Calculated properties

At the PET-OMat-S (machine-learned potential) level, hexagonal CoFeSi [P63/mmc] shows a V/N of 11.1 Å³ per atom.
According to vdW-DF3-opt1, orthorhombic NiPdZn10 [Imm2] has a theoretical Eg of 0.00 eV.
According to MS-PBEl, monoclinic strontium tetrasulfide [C2/c] (remark: doubtful: it includes the strain energy of another functional's geometry) has an E_f of -0.53 eV atom⁻¹.
At the PBEsol level, TiRuNi3Co3 [Amm2] shows a density ρ of 9.126 g/cm3, an avg. NN distance rNN of 2.417 Å, a lattice parameter a of 4.130 Å, a lattice parameter b of 8.264 Å, a c lattice constant of 5.351 Å and a mean distance d_avg of the 14 nearest atoms from the Co site of 2.622 Å.